Calculated properties

Task: estimate the ωB97X-D3(BJ) result for gaseous TiMe4⁺ (doublet, rearranged, cation of: tetramethyltitanium).
Answer: E_ZPE 3.936 eV

Task: estimate the ωB97X-D3(BJ) result for gaseous SiH3 (name: silyl radical).
Answer: E_ZPE 0.584 eV